Q: What does DFT-HSE06 give for a neutral Cd interstitial in Cd4ZnS4Te (Imm2) (30-atom cell, from the pure elements) (remark: doubtful: it includes the strain energy of another functional's geometry)?
A: The formation energy E_f is 2.9 eV.

Task: estimate the AM05 result for the Vac(Sn)^0 defect in Ag4LaSn (F-43m) (vs. pure elements, 24 atoms/cell) (remark: doubtful: it includes the strain energy of another functional's geometry).
Answer: formation energy E_f 1.3 eV

Q: What does DFT-PBEsol give for the Vac(Ga)^0 defect (site 3 of 4) in As7Ga8N (R3) (vs. pure elements, 32 atoms/cell)?
A: The formation energy E_f is 1.5 eV.

Q: What does PET-MAD-S 1.6 (machine-learned potential) give for the Vac(Pt)^0 defect (next to 4 Ag and 8 Pt) in Ag5Pt3 (P4/mmm) (Pt-rich case, periodic cell with 32 atoms)?
A: The formation energy E_f is 0.9 eV.

Q: What does BEEF-vdW give for the Os(i)^0 defect in Os2Si2Y (I4/mmm) (vs. pure elements, 25 atoms/cell) (remark: doubtful: it includes the strain energy of another functional's geometry)?
A: The formation energy E_f is 4.2 eV.

Task: estimate the DFT-r2SCAN result for the Vac(Ti)^0 defect in AsNTi2 (P63/mmc) (vs. pure elements, 32 atoms/cell).
Answer: formation energy E_f 3.5 eV

Task: estimate the DFT-r2SCAN result for the Vac(As)^0 defect (site 2 of 3) in As3NbP3Ta5 (P3m1) (vs. pure elements, 36 atoms/cell).
Answer: formation energy E_f 4.0 eV

Task: estimate the PET-MAD-S 1.6 (machine-learned potential) result for the Vac(Zr)^0 defect in Ga8RuZr2 (P4/mmm) (vs. pure elements, 44 atoms/cell).
Answer: formation energy E_f 2.2 eV

Q: What does DFT-r2SCAN give for the Vac(Tl)^0 defect in InNa2S4Tl (P2/m) (vs. pure elements, 32 atoms/cell)?
A: The formation energy E_f is 4.6 eV.

Q: What does r²SCAN+rVV10 give for the Vac(Co)^0 defect in As2CoLa (P4/nmm) (vs. pure elements, 32 atoms/cell) (remark: doubtful: it includes the strain energy of another functional's geometry)?
A: The formation energy E_f is 0.4 eV.

Task: estimate the DFT-PBEsol result for a neutral Co-on-Si antisite (6-fold site) in Hf3Co4Si4 (Immm) (33-atom cell, from the pure elements).
Answer: formation energy E_f 2.8 eV

Q: What does DFT-PBEsol give for the Ru(Ti)^0 defect in GeRuTi (Pnma) (vs. pure elements, 24 atoms/cell)?
A: The formation energy E_f is 1.4 eV.